First-principles data

1. AgAu<sub>6</sub>GaSr<sub>2</sub> (C2/m): r2SCAN zz component of the Ga electric-field-gradient tensor in its principal axis system -6.20 ×10²¹ V/m², η<sub>Q</sub>(Ga) 0.21, magnitude of the Ga quadrupole coupling constant 25.6 MHz, maximum gallium nuclear quadrupole resonance (NQR) frequency 12.9 MHz
2. MoNb<sub>5</sub>Sb<sub>2</sub> (P-4m2): r2SCAN zz component of the Mo electric-field-gradient tensor in its principal axis system 0.92 ×10²¹ V/m², η<sub>Q</sub>(Mo) 0.00, magnitude of the Mo quadrupole coupling constant 0.488 MHz, maximum molybdenum nuclear quadrupole resonance (NQR) frequency 0.146 MHz, zz component of the Sb electric-field-gradient tensor in its principal axis system 2.42 ×10²¹ V/m², η<sub>Q</sub>(Sb) 0.58